Task: estimate the rev-vdW-DF2//r2SCAN+rVV10 result for the reaction N-H* + Ru(EtCp)(dmpd) → N-Ru(EtCp)* + Hdmpd (Ru(EtCp)(dmpd) = (2,4-dimethylpentadienyl)(ethylcyclopentadienyl)ruthenium) at a full inhibitor layer of butanal (bound by butanal → C4H8O*; 0.9 per nm²) on amorphous Si3N4 with 4.3 NH2 and 4.3 NH per nm² (1.16 nm² cell) (remark: not checked against measurements; its edge-sharing tetrahedra may be unusually reactive; one patch of a glass that a learned potential made; the slab has a lower form).
Answer: reaction energy (from the separated reactants to the adsorbed products) -0.20 eV and reaction energy (from the separated reactants to the separated products) 0.66 eV

Q: What does optB88-vdW//rev-vdW-DF2 give for the reaction CH3* → CH2* + H* on Al-terminated RuAl(100) precovered with 5.6 CH3 per nm² (1.07 nm² cell) (remark: not checked against measurements; the layer rearranges into a higher form than its reference, and a lower one may exist)?
A: The reaction energy (each species adsorbed separately) is 0.73 eV.

Task: estimate the optB88-vdW//rev-vdW-DF2 result for the elementary step CCHCHCHCC* + O* → CCCHCHCC* + OH* on Mo(111) (remark: not checked against measurements).
Answer: reaction energy (each species adsorbed separately) 0.20 eV

Q: What does rev-vdW-DF2 give for the reaction SiBr3N(CH3)2* → N(CH3)2* + SiBr3* on Si-terminated tetragonal MoSi2(112) (remark: not checked against measurements)?
A: The reaction energy (each species adsorbed separately) is -0.97 eV.

Q: What does RPBE//rev-vdW-DF2 give for bond scission in adsorbed CH₂C(CH)N yielding CH₂CCH* + N* on the Ni/Si termination of NiSi(010) (Miller indices for b < a < c) (remark: not checked against measurements)?
A: The reaction energy (each species adsorbed separately) is -0.83 eV.

Q: What does rev-vdW-DF2//r2SCAN+rVV10 give for the etch step (*Si)SiH2(OH) + H(g) → *Si• + SiH3(OH)(g) (H• breaking the last Si-Si back bond) on Si(111) with a monolayer of H (one on each outermost Si atom) (in-plane cell area of 1.15 nm²) (remark: not checked against measurements; a state may be no true minimum)?
A: The reaction energy (from the separated reactants to the adsorbed products, before desorption) is -1.24 eV and the desorption energy of the gaseous product is 0.26 eV.

Q: What does ωB97M-V//r2SCAN+rVV10 give for the ligand transfer F* + BCl3 → Cl* + BFCl2, which hands Cl to a top Hf atom (originally bonded to 5 F and 3 O) on fluorinated m-HfO₂(-111) with 18.3 F/nm² (cell area 1.31 nm²) (remark: not checked against measurements; a surface atom is also pulled from its site; the product has a lower form; the starting site has a lower form; the surface is metastable, as it has a lower form)?
A: The reaction energy (from the separated reactants to the separated products) is 0.54 eV and the desorption energy of the gaseous product is 0.68 eV.

Task: estimate the HSE06-D3(BJ)//r2SCAN+rVV10 result for the reaction Ru(tmm)(CO)3 → Ru(tmm)(CO)2* + CO (Ru(tmm)(CO)3 = tricarbonyl(trimethylenemethane)ruthenium) at a full inhibitor layer of butanoic acid (bound by nPrCOOH + OH* → C4H7O2* + H2O; 3.4 per nm²), less one molecule per cell, on amorphous SiO2 with 4.1 OH per nm² (1.45 nm² cell) (remark: not checked against measurements; one patch of a glass that a learned potential made; the slab has a lower form).
Answer: reaction energy (from the separated reactants to the adsorbed products) 0.80 eV and reaction energy (from the separated reactants to the separated products) 0.94 eV

Q: What does rev-vdW-DF2//r2SCAN+rVV10 give for the reaction C4H10O3P* + H2 → BuPO3H2 + H* at a full inhibitor layer of butylphosphonic acid (bound by BuPO3H2 + OH* → PC4H10O3* + H2O; 4.5 per nm²) on hydroxylated ZrO₂(-111) in the monoclinic phase, with 4.5 bridging OH/nm² (supercell area of 1.33 nm²) (remark: r2SCAN+rVV10 missed its lab check on layers' densities and losses; other bonds change too; the reference surface relaxed to a lower form)?
A: The reaction energy (from the separated reactants to the adsorbed products) is 2.55 eV, the reaction energy (from the separated reactants to the separated products) is 3.09 eV and the desorption energy of the gaseous product is 0.53 eV.

Task: estimate the optB88-vdW//rev-vdW-DF2 result for BHOH(ads) → BOH(ads) + H(ads) on the W(110) surface (remark: not checked against measurements).
Answer: reaction energy (each species adsorbed separately) -0.16 eV

Task: estimate the rev-vdW-DF2//r2SCAN+rVV10 result for the reaction MoO2Br2 → MoO2Br* + Br* on OH-terminated amorphous Al₂O₃ (7.2 OH nm⁻²) (supercell area of 1.11 nm²) (remark: not checked against measurements; one patch of a glass that a learned potential made; other bonds change too; the slab has a lower form).
Answer: reaction energy (from the separated reactants to the adsorbed products, with the surface annealed) -1.20 eV

Task: estimate the rev-vdW-DF2 result for the cleavage of NH* to H* + N* on Rh(111) predosed to a coverage of 6.0 NH/nm² (A = 1.01 nm²) (remark: not checked against measurements; the layer rearranges into a higher form than its reference, and a lower one may exist).
Answer: reaction energy (each species adsorbed separately) 0.09 eV

Task: estimate the optB88-vdW//rev-vdW-DF2 result for the decomposition step of surface-bound cyclic CCHCH(O)CH₂CH₂CH to cyclic CCCH₂CH₂CH(O)CH plus adsorbed H on Ru(0001) (remark: not checked against measurements).
Answer: reaction energy (each species adsorbed separately) -0.05 eV

Q: What does r2SCAN+rVV10//rev-vdW-DF2 give for CH₃CH(CH)NC(CH₃)NCH(CH)CH₃(ads) → CH₃CH(C)NC(CH₃)NCH(CH)CH₃(ads) + H(ads) on the Co(0001) surface (remark: not checked against measurements; its magnetic state may differ from rev-vdW-DF2's)?
A: The reaction energy (each species adsorbed separately) is 0.47 eV.

Task: estimate the r2SCAN+rVV10//rev-vdW-DF2 result for Al(CH₃CH(CH₂)CH₃)3Br* → Al(CH₃CH(CH₂)CH₃)2Br* + CH₃CH(CH₂)CH₃* on the Al-terminated Al₃Ti(110) surface (remark: this method puts whole depositions too far uphill).
Answer: reaction energy (each species adsorbed separately) -0.39 eV

Q: What does rev-vdW-DF2 give for the reaction Ir(Cp)* → Ir* + (Cp)* on Ir(211) (remark: this method puts whole depositions too far uphill)?
A: The reaction energy (each species adsorbed separately) is -0.03 eV.

Q: What does rev-vdW-DF2 give for MoO(NH₂)Cl₃* → MoO(NH)Cl₃* + H* on the Mo/N-terminated β-Mo₂N(001) surface (remark: this method puts whole depositions too far uphill)?
A: The reaction energy (each species adsorbed separately) is 0.24 eV.

Q: What does rev-vdW-DF2 give for surface decomposition of SiBrCl₃* to SiCl₃* + Br* on the Si termination of tetragonal-phase WSi₂(112) (remark: not checked against measurements)?
A: The reaction energy (each species adsorbed separately) is -1.60 eV.

Q: What does rev-vdW-DF2 give for SiHCl₂* → SiCl₂* + H* on Si-terminated TiSi(210) (b < c < a) (remark: not checked against measurements)?
A: The reaction energy (each species adsorbed separately) is 0.12 eV.

Q: What does RPBE//r2SCAN+rVV10 give for the reaction Cl* + H* → HCl(g) (recombinative desorption) at the two atoms of one dimer (Si-Cl and Si-H) on H-covered silicon (001) surface with 2×1 periodicity, apart from the reaction site, containing one subsurface C atom just under the reaction site (surface supercell of 2.36 nm²) (remark: not checked against measurements)?
A: The reaction energy (to the separated products) is 2.49 eV, the reaction energy (to the adsorbed products, before desorption) is 2.43 eV and the desorption energy of the gaseous product is 0.06 eV.

Task: estimate the optB88-vdW//r2SCAN+rVV10 result for the reaction Ru(PhEt)(Et-chd) → Ru(PhEt)* + Et-chd* (Ru(PhEt)(Et-chd) = (1-ethyl-1,4-cyclohexadiene)(ethylbenzene)ruthenium) at a full inhibitor layer of trimethoxy(propyl)silane (bound by Si(nPr)(OMe)3 → SiC5H13O2* + CH3O*; 1.7 per nm²), less one molecule per cell, on clean (100) surface of TiN (supercell area of 1.78 nm²) (remark: not checked against measurements).
Answer: reaction energy (from the separated reactants to the adsorbed products) -2.14 eV

Q: What does r2SCAN+rVV10//rev-vdW-DF2 give for the reaction CH3N* → CH3* + N* on Al/Sc-terminated Al3Sc(111) (remark: not checked against measurements)?
A: The reaction energy (each species adsorbed separately) is 0.25 eV.

Task: estimate the optB88-vdW//rev-vdW-DF2 result for breakdown of Rh(C₂H₄)(CO)₂ already adsorbed on Al/Rh-terminated RhAl(110) into Rh(CO)₂* and C₂H₄* (remark: this method puts whole depositions too far uphill).
Answer: reaction energy (each species adsorbed separately) -0.07 eV

Q: What does RPBE//r2SCAN+rVV10 give for the etch step *TaCl3 + *Cl → TaCl4(g) (the Ta is an adatom, and takes Cl from the terrace) on Ta(110) at a terrace loading of 4.9 Cl/nm² (cell area 1.23 nm²) (remark: not checked against measurements; the open-shell product is less sure)?
A: The reaction energy (to the separated products) is 2.01 eV and the desorption energy of the gaseous product (from its lowest adsorbed form found) is 1.97 eV.

Task: estimate the RPBE//rev-vdW-DF2 result for the reaction SiCl3CH3* → CH3* + SiCl3* on Ni-terminated δ-Ni2Si(100) (axes b < a < c) (remark: not checked against measurements).
Answer: reaction energy (each species adsorbed separately) -0.08 eV

Task: estimate the rev-vdW-DF2 result for the reaction NH2* → NH* + H* on Al-terminated γ-TiAl(110) (remark: not checked against measurements).
Answer: reaction energy (each species adsorbed separately) -0.64 eV

Task: estimate the r2SCAN+rVV10//rev-vdW-DF2 result for the reaction MoI4* + SiH3* → MoI3* + SiH3I* on Si-terminated Mo3Si(110) (remark: this method puts whole depositions too far uphill).
Answer: reaction energy (each species adsorbed separately) -0.63 eV

Q: What does rev-vdW-DF2 give for RuSi(110) (CsCl type, Ru/Si-terminated): cyclo[C(CCH₂)CHCHCHCH]* → cyclo[C(CCH₂)CCHCHCH]* + H* (remark: not checked against measurements)?
A: The reaction energy (each species adsorbed separately) is -0.07 eV.

Q: What does RPBE//rev-vdW-DF2 give for the reaction Ni(tmeda)Cl2* → NiCl2* + tmeda* on Al/Ni-terminated NiAl(110) (tmeda: tetramethylethylenediamine) (remark: this method puts whole depositions too far uphill; may be bound too weakly, as this method favours another spin)?
A: The reaction energy (each species adsorbed separately) is -0.49 eV.

Q: What does r2SCAN on r2SCAN+rVV10 geometries give for the reaction B-N + NH3 → B-NH2 + H-N of one molecule with one B-N bond in non-crystalline SiBCN with 8 atom % H (represented by Si₂₈B₂₄N₅₄C₈H₁₀) (average of 3 typical bonds) (remark: the same calculation in r2SCAN+rVV10 missed its lab check on reaction energies; the glass is a bond-switching model; this glass's gap and easiest reactions may be those of defects; at some sites the attacked bond doesn't fully break)?
A: The reaction energy (from the free gas and the empty glass, negative if favourable) is 0.38 eV.

Q: What does optB88-vdW//r2SCAN+rVV10 give for the reaction RuO4 → RuO4* (between the inhibitors) at a full inhibitor layer of butylphosphonic acid (bound by BuPO3H2 → PC4H10O3* + ½ H2; 5.4 per nm²), less one molecule per cell, on bare Cu(111) (1.48 nm² cell) (remark: not checked against measurements; the inhibitors move aside, over an unknown barrier; the reference layer relaxed to a lower form)?
A: The reaction energy (from the separated reactants to the adsorbed products) is -1.14 eV.

Q: What does HSE06-D3(BJ)//r2SCAN+rVV10 give for the reaction HfCl4 → HfCl3* + Cl* at a full inhibitor layer of (dimethylamino)trimethylsilane (bound by SiMe3(NMe2) + H* → SiC3H9* + C2H7N; 2.8 per nm²), less one molecule per cell, on Cu₂O(100) with a bridging OH density of 5.6 nm⁻², as a model of the native oxide on Cu (supercell area of 1.43 nm²) (remark: not checked against measurements)?
A: The reaction energy (from the separated reactants to the adsorbed products) is -2.10 eV.